Computed values

aqueous [La(H3SiO4)2(H2O)6]⁺, square antiprismatic, singlet, ligand bound by 2 O, protonated at O ×6; ligand, in any protonation state: silicate; B3LYP-D4/C-PCM with no outer waters; highest harmonic frequency: 3843 cm-1
Al substituting for Co at the B20 CoSi(001)/Ti-terminated TiN(111) coincidence interface, 1.15 nm² of interface per solute atom, surface cell ratio 6:15, relative rotation 0°, residual TiN strain 1.5% / -2.4%; GGA-PBEsol (remark: the same calculation in r2SCAN missed its lab check; an idealized interface, with no sites tried inside the TiN; the interface was relaxed in a higher electronic state; the conductor would break within itself first); change in ideal work of separation per segregant atom, Rice-Wang thermodynamic model, segregant on the TiN fracture surface (negative if embrittling): 1.10 eV
beta-trisilicon tetranitride, palladium dopant on a silicon site, charge -2, spin 1, about Cs symmetry, nucleus: N with 3 Si at 1.74 to 1.76 Å, 3.0 Å from the atom with the most spin; HSE; isotropic part of the nitrogen-14 hyperfine tensor: 2.46 MHz; axial part b of the ¹⁴N hyperfine interaction (A∥ = a_iso + 2b): 0.87 MHz; ¹⁴N NQCC: -2.31 MHz; EFG asymmetry (Vxx − Vyy)/Vzz: 0.09; Voronoi spin population of the atom: 0.033 electrons; s contribution to the site's PAW-sphere spin magnetisation: 0.002 electrons
Al3As4In (No. 215), chromium dopant on an indium site, ordered alloy; r²SCAN with HSE06 band edges (remark: such peaks were too low in GaN; this method missed its lab check on levels); emission peak energy for radiative hole capture in charge state -1: 1.05 eV
NiSi2 (Fm-3m), randomly placed F atoms on Si sites, 2.9 per 100 lattice sites, or 4% of the Si sites, atoms at rest, averaged over directions; r²SCAN + Kubo-Greenwood on PBEsol geometries (remark: many defects may have changed form on relaxing; not fully relaxed); residual (zero-temperature) resistivity: 88.5 μΩ-cm; residual electrical resistivity normalized by defect concentration: 31 μΩ cm per % of sites
rock salt magnesium monoxide, boron dopant on a magnesium site, μ_tot(q = 0) = 1 μB, μ_tot(q = -1) = 0 μB; HISS + one-dimensional multiphonon theory with HSE06 coupling (remark: a lower electronic state was found; one vibration describes it poorly; such values missed their lab check badly, and real capture can be far faster); direct non-radiative multiphonon capture cross-section for electrons at 300 K, defect initially in charge state 0: 2.3e-23 cm²
gaseous LaFCl2, name: dichlorofluorolanthanum; binary-encounter-Bethe (BEB) theory on G0W0 levels//ωB97X-D3(BJ) (remark: not checked against measurements); Maxwellian EII rate coefficient at kT_e = 2 eV: 3e-16 m³/s; Maxwellian EII rate coefficient at kT_e = 3 eV: 2.7e-15 m³/s; Maxwellian EII rate coefficient at kT_e = 5 eV: 1.9e-14 m³/s; Maxwellian EII rate coefficient at kT_e = 10 eV: 9.6e-14 m³/s
gaseous AsMe2(OtBu), name: (tert-butoxy)dimethylarsine; ωB97X-D3(BJ); net atomic charge of arsenic in the Hirshfeld scheme: 0.26 e; sum of Hirshfeld atomic charges within each CH3 ligand: -0.04 e; q_Hirshfeld(OtBu): -0.17 e
otherwise clean GaAs(001)-c(4×4)β, reaction C(CH3)3* → H* + CH2C(CH3)2(g) (β-hydride elimination; the group's β H atom goes to a surface As atom that is two bonds from its site) at the two atoms of one dimer (As-C(CH3)3 and bare As), dimer at the centre of its block, simulation cell of 1.28 nm²; rev-vdW-DF2//r²SCAN+rVV10 (remark: not checked against measurements; a higher saddle may lie on the way; other bonds change too; the saddle covers only part of the step); energy barrier of the reverse surface reaction, from adsorbed products: 0.43 eV
Cl-terminated m-HfO2(-111) (9.2 Cl nm⁻²), reaction Hf* + 4 Cl* + SMe2(g) → Hf vacancy + HfCl4(SMe2)(g) at a top Hf atom (originally bonded to 4 O and 3 Cl), in-plane supercell area: 1.31 nm2; rev-vdW-DF2//r²SCAN+rVV10 (remark: not checked against measurements; includes the strain of a crowded layer; may include a rearrangement of the surface); energy of the overall reaction per atom removed: 0.05 eV
ditungsten nitride (No. 141), freestanding 1.13-nm-thick (101)-oriented thin film, T = 300 K, J ∥ [010], thickness 18 atomic layers, W outermost on both faces, cuts 0.94 Å above the N/W layer beneath, resolved by atomic-sphere projection weights; r²SCAN (remark: magnetic here, unlike the bulk, perhaps spuriously; functionals differ widely on its moments); relative contribution of atomic layer 7 from the top (tungsten) to the ballistic conductance: 8.0 %; relative contribution of atomic layer 8 from the top (tungsten) to the ballistic conductance: 6.6 %; relative contribution of atomic layer 9 from the top (nitrogen) to the ballistic conductance: 1.6 %
diamond (carbon), substitutional gadolinium atom, zero net charge, N↑ − N↓ = 1; r²SCAN (remark: the force constants are rough; its structure depends on the supercell's size); on-site force constant of Gd along the softest direction: 22.7 eV/Å²; on-site IFC of Gd (intermediate axis): 39.3 eV/Å²; on-site force constant of Gd along the stiffest direction: 52.2 eV/Å²